Computed values

## Ni2CuGeO6 (R3), neutral missing Ni atom (site 1 of 2), 40-atom host supercell
PBEsol+DMFT results
largest paramagnetic-state d-shell local moment at long times: 1.717 μB
instantaneous d-shell moment (maximum over sites): 1.817 μB

## Pt5Co3Fe2 (P4/mmm)
PBEsol+DMFT results
largest paramagnetic-state d-shell local moment at long times: 2.570 μB
instantaneous d-shell moment (maximum over sites): 2.816 μB

## Co2LaSiP (I4mm), neutral O interstitial, 25-atom host supercell
PBEsol+DMFT results
largest paramagnetic-state d-shell local moment at long times: 0.624 μB
instantaneous d-shell moment (maximum over sites): 1.481 μB

## GaPd3 (P63/mmc)
PBEsol+DMFT results
largest paramagnetic-state d-shell local moment at long times: 0.021 μB
instantaneous d-shell moment (maximum over sites): 0.705 μB
quasiparticle mass enhancement factor m*/mb: 1.047

## LiNbO3-type ZnGeO3, Ni atom occupying a Zn lattice site, 1 out of 8
PBEsol+DMFT results
largest paramagnetic-state d-shell local moment at long times: 1.878 μB
instantaneous d-shell moment (maximum over sites): 1.912 μB

## NbAu6Ni (P4/mmm)
PBEsol+DMFT results
largest paramagnetic-state d-shell local moment at long times: 1.000 μB
instantaneous d-shell moment (maximum over sites): 2.025 μB
quasiparticle mass enhancement factor m*/mb: 1.604

## BaMnAs2O8 (C2/m)
PBEsol+DMFT results
remark: not the ground state
largest paramagnetic-state d-shell local moment at long times: 2.945 μB
instantaneous d-shell moment (maximum over sites): 3.140 μB

## FeNbGe (Pnma), (001) surface, 10.5 Å thick film
PBEsol+DMFT results
largest paramagnetic-state d-shell local moment at long times: 2.262 μB
instantaneous d-shell moment (maximum over sites): 2.563 μB

## Pd8Ta (I4/mmm)
PBEsol+DMFT results
largest paramagnetic-state d-shell local moment at long times: 0.027 μB
instantaneous d-shell moment (maximum over sites): 0.726 μB
quasiparticle mass enhancement factor m*/mb: 1.052

## RhCo4Cr2V (I4/mmm)
PBEsol+DMFT results
largest paramagnetic-state d-shell local moment at long times: 0.638 μB
instantaneous d-shell moment (maximum over sites): 2.134 μB
quasiparticle mass enhancement factor m*/mb: 1.533

## TaTi2Hf3N6 (C2/m), (010) surface, 4.7 Å thick film
PBEsol+DMFT results
largest paramagnetic-state d-shell local moment at long times: 0.186 μB
instantaneous d-shell moment (maximum over sites): 1.475 μB
quasiparticle mass enhancement factor m*/mb: 1.121

## CuCo3 (P-6m2)
PBEsol+DMFT results
largest paramagnetic-state d-shell local moment at long times: 0.832 μB
instantaneous d-shell moment (maximum over sites): 1.626 μB
quasiparticle mass enhancement factor m*/mb: 2.240

## HfCrFeAl (F-43m), neutral Al-on-Hf antisite, 32-atom cell
PBEsol+DMFT results
largest paramagnetic-state d-shell local moment at long times: 2.872 μB
instantaneous d-shell moment (maximum over sites): 3.229 μB

## CuAgTeO (P4/nmm)
PBEsol+DMFT results
largest paramagnetic-state d-shell local moment at long times: 0.715 μB
instantaneous d-shell moment (maximum over sites): 0.877 μB

## Fe2B (I4/mcm)
PBEsol+DMFT results
largest paramagnetic-state d-shell local moment at long times: 0.872 μB
instantaneous d-shell moment (maximum over sites): 1.929 μB

## KMnF3, (100) film, about 9 Å thick
PBEsol+DMFT results
remark: not the ground state
largest paramagnetic-state d-shell local moment at long times: 4.913 μB
instantaneous d-shell moment (maximum over sites): 4.922 μB

## GaNi2V (P63/mmc), neutral missing Ga atom, 32-atom host supercell
PBEsol+DMFT results
largest paramagnetic-state d-shell local moment at long times: 0.604 μB
instantaneous d-shell moment (maximum over sites): 2.060 μB

## Mn5Si3 (P63/mcm), Sb atom occupying a Si lattice site, dopant: Sb, 16.7%
PBEsol+DMFT results
largest paramagnetic-state d-shell local moment at long times: 3.197 μB
instantaneous d-shell moment (maximum over sites): 3.426 μB

## Al4CoRhRu2 (R3m)
PBEsol+DMFT results
largest paramagnetic-state d-shell local moment at long times: 0.139 μB
instantaneous d-shell moment (maximum over sites): 1.358 μB

## Ni4TiP2 (P42/mnm), As atom occupying a P lattice site, 1 out of 8
PBEsol+DMFT results
largest paramagnetic-state d-shell local moment at long times: 0.242 μB
instantaneous d-shell moment (maximum over sites): 1.637 μB

## RuO3 (P6322)
PBEsol+DMFT results
largest paramagnetic-state d-shell local moment at long times: 0.154 μB
instantaneous d-shell moment (maximum over sites): 1.680 μB
quasiparticle mass enhancement factor m*/mb: 1.118

## KFeFCl2 (P4/mmm), Br substituting for F, 1 in 6
PBEsol+DMFT results
largest paramagnetic-state d-shell local moment at long times: 3.880 μB
instantaneous d-shell moment (maximum over sites): 3.896 μB

## 2H-ScCuO2 (P63/mmc), Cr substituting for Sc, 12.5% Cr
PBEsol+DMFT results
largest paramagnetic-state d-shell local moment at long times: 2.949 μB
instantaneous d-shell moment (maximum over sites): 3.081 μB

## Fe3Co2Pt4 (C2/m)
PBEsol+DMFT results
largest paramagnetic-state d-shell local moment at long times: 2.702 μB
instantaneous d-shell moment (maximum over sites): 2.894 μB

## Zn3Ni2Sr (P6/mmm)
PBEsol+DMFT results
largest paramagnetic-state d-shell local moment at long times: 0.045 μB
instantaneous d-shell moment (maximum over sites): 0.881 μB

## Cu3CaO4 (Pm-3n), neutral missing O atom, 32-atom host supercell
PBEsol+DMFT results
largest paramagnetic-state d-shell local moment at long times: 0.790 μB
instantaneous d-shell moment (maximum over sites): 0.935 μB

## NbTi2CN2 (I4mm), (110) surface, 4.3 Å thick film
PBEsol+DMFT results
largest paramagnetic-state d-shell local moment at long times: 0.084 μB
instantaneous d-shell moment (maximum over sites): 1.607 μB
quasiparticle mass enhancement factor m*/mb: 1.131

## MnAgSe2 (P-3m1), (11-20) surface, 5.6 Å thick film
PBEsol+DMFT results
largest paramagnetic-state d-shell local moment at long times: 4.120 μB
instantaneous d-shell moment (maximum over sites): 4.211 μB

## Zn6TaTi2 (P6/mmm), (10-10) surface, 6.3 Å thick film
PBEsol+DMFT results
largest paramagnetic-state d-shell local moment at long times: 0.638 μB
instantaneous d-shell moment (maximum over sites): 1.837 μB
quasiparticle mass enhancement factor m*/mb: 1.385

## GaZnFe4C2 (P-6m2)
PBEsol+DMFT results
largest paramagnetic-state d-shell local moment at long times: 0.944 μB
instantaneous d-shell moment (maximum over sites): 1.895 μB

## NdRhSi3 (I4mm)
PBEsol+DMFT results
largest paramagnetic-state d-shell local moment at long times: 0.000 μB
instantaneous d-shell moment (maximum over sites): 1.140 μB
quasiparticle mass enhancement factor m*/mb: 1.013

## NiCa2C2 (P-3m1), (010) surface, 4.4 Å thick film
PBEsol+DMFT results
largest paramagnetic-state d-shell local moment at long times: 0.021 μB
instantaneous d-shell moment (maximum over sites): 0.948 μB
quasiparticle mass enhancement factor m*/mb: 1.025